{"formula": "Dy3Pd2In3", "sg": "P-62m, #189", "xc": "r2SCAN+rVV10", "ratio of the second-greatest to the greatest of the three principal plasma energies": 0.59, "share of sunlight that a flat surface absorbs [%]": 40, "transmittance of daylight through a film 200 nm thick [%]": 0.00, "plasmonic quality −ε1/ε2 at 555 nm": 0.21, "reflectance at 555 nm [%]": 52, "contrast of the reflectance between polarisations at 555 nm [points]": 7}
{"formula": "Ag2Se", "sg": "P212121, #19", "case": "(101) slab", "xc": "DFT (r2SCAN)", "surface energy [J/m2]": 0.35}